Computed values

## ZnSn3Cd2O6 [P4mm]
r2SCANh results
computed direct gap Eg,dir: 1.694 eV